Simulation summary

r2SCAN+U+rVV10 run on monoclinic In2V3Cl8 [C2/m, No. 12] finished: in-plane effective electron mass m*e,∥ = 2.2 m_e, electron density-of-states effective mass = 3.0 m_e, electron effective density of states (Nc) at 300 K = 1.3e+20 cm⁻³, gap to the next-higher conduction band in the same spin channel = 0.02 eV, effective hole mass = 11 m_e, hole effective mass parallel to the layers = 15 m_e
r2SCAN+rVV10 run on monoclinic InGeF5 [C2/m, No. 12] finished: in-plane effective electron mass m*e,∥ = 0.82 m_e, electron density-of-states effective mass = 0.86 m_e, electron effective density of states (Nc) at 300 K = 2e+19 cm⁻³, splitting between the lowest and second-lowest conduction bands = 1.79 eV, effective hole mass = 1.8 m_e, hole effective mass parallel to the layers = 1.3 m_e
r2SCAN+rVV10 run on monoclinic MnSnS4 [P2/m, No. 10] finished: in-plane effective electron mass m*e,∥ = 0.63 m_e, electron density-of-states effective mass = 1.4 m_e, electron effective density of states (Nc) at 300 K = 3.9e+19 cm⁻³, gap to the next-higher conduction band in the same spin channel = 0.27 eV, effective hole mass = 1.1 m_e, hole effective mass parallel to the layers = 3.3 m_e
r2SCAN+rVV10 run on RbTlNpSe3 [P21/m] finished: in-plane effective electron mass m*e,∥ = 12 m_e, electron density-of-states effective mass = 15 m_e, electron effective density of states (Nc) at 300 K = 1.4e+21 cm⁻³, gap to the next-higher conduction band in the same spin channel = 0.00 eV, effective hole mass = 2.3 m_e, hole effective mass parallel to the layers = 3.2 m_e